Computed values

Compound  System  Method  Remark  Result
H/Si(100)-(2×1) at 1 ML coverage (one H on each dimerized Si)  band of the bend of SiH bonded to three Si (6 modes per cell) at the reacting site before the step Si-H* + Hf(NEtMe)4 → Si-Hf(NEtMe)3* + HNEtMe, A$_{cell}$ = 1.2 nm²  rev-vdW-DF2  not checked against measurements  IR intensity per cell with the field normal to the surface 0.9 km/mol
(101) surface of α-cristobalite SiO$_{2}$ with 4.9 Q³ silanols/nm²  band of the antisymmetric C-H stretch of CH3 bonded to O (4 modes per cell) at the reacting site after the step O-H* + SiPh(OMe)3 → O-SiPh(OMe)2* + MeOH, A$_{cell}$ = 1.6 nm²  DFT (PBEsol)  not checked against measurements; the product may have lower forms; rough, from few k-points  absolute IR intensity A per cell (E ∥ surface, both directions summed) 49 km/mol